Computed values

the monoclinic Y2FeC2 (0 1 0) surface [C2/m, No. 12] (10.0 Å film) was studied in PBEsol+DMFT, where its largest lasting moment of a d shell in the paramagnet equals 0.904 μB, its largest instantaneous moment of a d shell equals 1.942 μB and its mass enhancement of the quasiparticles equals 1.891. Within PBEsol+DMFT, Mg4RhAu2Ag [R-3m] is found to have a largest lasting moment of a d shell in the paramagnet of 0.041 μB and a largest instantaneous moment of a d shell of 0.934 μB.